DFT results

## monoclinic cesium copper gold sulfide (Cs2Cu3Au3S4) (space group Cm)
r2SCAN+rVV10 results
volumetric mass density: 7.40 g cm⁻³
energy relative to the most stable decomposition products: 118 meV per atom
E_coh per atom: 3.61 eV/atom

## (110)-oriented monoclinic intermetallic Ni4TlPb4Bi8 surface (space group P2_1), NM calculation
r²SCAN results
E_surf: 0.13 J/m2